| Crystal | Symmetry | System | Functional | Result |
|---|---|---|---|---|
| strontium tin fluoride SrSnF₆ | Fm3̄m | lead-on-tin substitution, 1 out of 4 | r²SCAN | lattice parameter a 8.808 angstrom; mean dopant-site bond length (CN = 6) 2.054 angstrom; ΔV_atom/V_atom 1.800 % |
| Ti₂Nb₅Mo intermetallic | I4/mmm | - | r²SCAN | lattice parameter a 4.614 angstrom; c-axis lattice parameter 13.09 angstrom |
| K₂AuBi intermetallic | Cmcm | germanium-on-bismuth substitution, 1 out of 8 | HSE06 | lattice parameter a 10.64 angstrom; unit-cell parameter b 8.001 angstrom; c-axis lattice parameter 6.728 angstrom; mean dopant-site bond length (CN = 2) 2.492 angstrom; ΔV_atom/V_atom -1.225 % |
| Au₃Zn intermetallic | P6̄m2 | cadmium-on-zinc substitution, 1 out of 9 | r²SCAN | lattice parameter a 2.959 angstrom; c-axis lattice parameter 8.954 angstrom; mean dopant-site bond length (CN = 12) 2.873 angstrom; ΔV_atom/V_atom 0.948 % |
| ScCu3Ga2 | P63/mmc | - | r²SCAN | lattice parameter a 4.136 angstrom; c-axis lattice parameter 11.68 angstrom |
| alpha-magnesium nitride | - | selenium-on-nitrogen substitution (site 1 of 2), 1 out of 16 | r²SCAN | lattice parameter a 10.10 angstrom; mean dopant-site bond length (CN = 6) 2.523 angstrom; ΔV_atom/V_atom 5.283 % |
| titanium platinum nickel silicide Ti₂PtNiSi₂ | R3m | yttrium-on-titanium substitution (10-fold site), 1 out of 8 | r²SCAN | lattice parameter a 4.087 angstrom; c-axis lattice parameter 20.00 angstrom; mean dopant-site bond length (CN = 10) 2.807 angstrom; ΔV_atom/V_atom 3.334 % |
| lanthanum tin germanide La₂SnGe₂ | P4/mbm | antimony-on-tin substitution, 1 out of 6 | r²SCAN | lattice parameter a 7.706 angstrom; c-axis lattice parameter 4.482 angstrom; mean dopant-site bond length (CN = 4) 3.135 angstrom; ΔV_atom/V_atom 0.184 % |
| Th₃Pt₄ intermetallic | R3̄ | iridium-on-platinum substitution (site 3 of 3), 6.25% Ir doping | r²SCAN | lattice parameter a 13.78 angstrom; c-axis lattice parameter 5.790 angstrom; mean dopant-site bond length (CN = 10) 3.070 angstrom; ΔV_atom/V_atom -0.250 % |
| zinc-blende beryllium selenide | F4̄3m | iron-on-beryllium substitution, 1 out of 27 | r²SCAN | lattice parameter a 5.188 angstrom; mean dopant-site bond length (CN = 4) 2.390 angstrom; ΔV_atom/V_atom 1.189 % |
| In3AlAs2Sb2 | Amm2 | - | r²SCAN | lattice parameter a 4.393 angstrom; unit-cell parameter b 8.831 angstrom; c-axis lattice parameter 12.46 angstrom |
| Mg4CuO5 | I4/mmm | Bi substituting for Cu, 1 in 5 | r²SCAN | lattice parameter a 2.986 angstrom; c-axis lattice parameter 21.80 angstrom; mean dopant-site bond length (CN = 6) 2.285 angstrom; ΔV_atom/V_atom 4.588 % |